Simulation summary

| Compound | Case | Method | Remark | Result |
|---|---|---|---|---|
| amorphous indium zinc oxide with an atomic In:Zn ratio of 2:1 | O atom (bonded to 2 In and 2 Zn; 3.28 Å from the defect) at an O vacancy holding one H (charge +1; as H on metal; the missing O was bonded to 4 In; nearest metals In at 1.9 Å, In at 2.4 Å, In at 2.4 Å, In at 2.8 Å and Zn at 3.5 Å) | r2SCAN | such values missed their lab check; a learned potential made the glass | quadrupole coupling C_Q of ¹⁷O 1.50 MHz; field-gradient asymmetry η 0.53 |
| In-Ga-Zn oxide (amorphous, 2:3:1 metal atomic ratio) | O atom (bonded to 3 Ga at 1.86 to 2.09 Å), defect-free, quenched sample 7 | LAK on r2SCAN geometries | such values missed their lab check; a learned potential made the glass | quadrupole coupling C_Q of ¹⁷O 3.91 MHz |
| amorphous indium gallium oxide with an atomic In:Ga ratio of 1:5 | O atom (bonded to 1 In and 2 Ga; 3.05 Å from the defect) at an O vacancy (charge +2; the missing O was bonded to 1 In and 2 Ga; nearest metals Ga at 2.1 Å, Ga at 2.3 Å, In at 2.4 Å, Ga at 3.1 Å and Ga at 3.2 Å) | LAK on r2SCAN geometries | such values missed their lab check; a learned potential made the glass; includes a lasting rearrangement of the glass | quadrupole coupling C_Q of ¹⁷O 4.74 MHz |
| amorphous indium zinc oxide with an atomic In:Zn ratio of 1:3 | O atom (bonded to 1 In and 3 Zn at 1.94 to 2.24 Å), defect-free, quenched sample 5 | r2SCAN with semicore states | such values missed their lab check; a learned potential made the glass | quadrupole coupling C_Q of ¹⁷O -2.51 MHz |